Computed values

Q: What does r²SCAN give for Ti6MnGe2 (space group P-62m)?
A: The resistivity–mean free path product along the worst axis is 36.6 ×10⁻¹⁶ Ω m² and the charge-current spin polarization Pj is 10 %.

Q: What does r²SCAN give for Ca2Ag2Ga (space group C2/m)?
A: The resistivity–mean free path product along the worst axis is 31.2 ×10⁻¹⁶ Ω m².

Q: What does r²SCAN give for Sr2Au7Sb (space group P-4m2)?
A: The resistivity–mean free path product along the worst axis is 35.6 ×10⁻¹⁶ Ω m².

Task: estimate the r²SCAN result for Sc4MgAu5 (space group P4/mmm).
Answer: resistivity–mean free path product along the worst axis 14.2 ×10⁻¹⁶ Ω m²

Q: What does r²SCAN give for IrPtP (space group P2_1/c)?
A: The resistivity–mean free path product along the worst axis is 35.8 ×10⁻¹⁶ Ω m².

Q: What does r²SCAN give for HfCrIn5 (space group P4/mmm)?
A: The resistivity–mean free path product along the worst axis is 45.0 ×10⁻¹⁶ Ω m².

Task: estimate the r²SCAN result for Ca3Mg4Ga4 (space group Immm).
Answer: resistivity–mean free path product along the worst axis 21.6 ×10⁻¹⁶ Ω m²

Task: estimate the r²SCAN result for YScPt2Ga2 (space group P-3m1).
Answer: resistivity–mean free path product along the worst axis 15.2 ×10⁻¹⁶ Ω m²

Task: estimate the r²SCAN result for Nb2VGe6 (space group C222).
Answer: resistivity–mean free path product along the worst axis 35.2 ×10⁻¹⁶ Ω m²

Task: estimate the r²SCAN result for CaLaIn6 (space group P4/mmm).
Answer: resistivity–mean free path product along the worst axis 13.5 ×10⁻¹⁶ Ω m²

Task: estimate the r²SCAN+rVV10 result for Ca9Sb3N2 (space group P-3m1).
Answer: resistivity–mean free path product along the worst axis 58.9 ×10⁻¹⁶ Ω m²

Q: What does r²SCAN give for MnPd4In3 (space group P4/mmm)?
A: The resistivity–mean free path product along the worst axis is 10.1 ×10⁻¹⁶ Ω m² and the charge-current spin polarization Pj is 11 %.

Task: estimate the r²SCAN result for Y6MnSn2 (space group P-62m).
Answer: resistivity–mean free path product along the worst axis 80.8 ×10⁻¹⁶ Ω m² and charge-current spin polarization Pj 35 %

Q: What does r²SCAN give for Ni3Zn5 (space group Cmmm)?
A: The resistivity–mean free path product along the worst axis is 13.1 ×10⁻¹⁶ Ω m².

Task: estimate the r²SCAN result for MgIn5Sn4 (space group P4/mmm).
Answer: resistivity–mean free path product along the worst axis 9.29 ×10⁻¹⁶ Ω m²

Task: estimate the r²SCAN result for AcAu3Si (space group I4mm).
Answer: resistivity–mean free path product along the worst axis 16.5 ×10⁻¹⁶ Ω m²

Task: estimate the r²SCAN result for Mg6RuGa2 (space group P-62m).
Answer: resistivity–mean free path product along the worst axis 25.2 ×10⁻¹⁶ Ω m² and charge-current spin polarization Pj 16 %

Q: What does r²SCAN give for La3Ga5 (space group Cmcm)?
A: The resistivity–mean free path product along the worst axis is 52.9 ×10⁻¹⁶ Ω m².

Task: estimate the r²SCAN result for Er3Co2Ge4 (space group C2/m).
Answer: resistivity–mean free path product along the worst axis 45.2 ×10⁻¹⁶ Ω m²

Q: What does r²SCAN give for Ca2Pd7InP3 (space group I-4m2)?
A: The resistivity–mean free path product along the worst axis is 55.3 ×10⁻¹⁶ Ω m².

Q: What does r²SCAN give for Fe3Co4Ga (space group P4/mmm)?
A: The resistivity–mean free path product along the worst axis is 14.9 ×10⁻¹⁶ Ω m² and the charge-current spin polarization Pj is 98 %.

Q: What does r²SCAN give for BaSrYCu4O8 (space group Amm2)?
A: The resistivity–mean free path product along the worst axis is 522 ×10⁻¹⁶ Ω m².

Task: estimate the r²SCAN result for NiSi2 (space group Cmce).
Answer: resistivity–mean free path product along the worst axis 23.2 ×10⁻¹⁶ Ω m²

Q: What does r²SCAN give for Pd3Bi2 (space group Ibam)?
A: The resistivity–mean free path product along the worst axis is 22.0 ×10⁻¹⁶ Ω m².